Simulation summary

## SnSiGe2 (P3m1), at 1.5 GPa
r2SCAN results
volume: 24.4 Å³/atom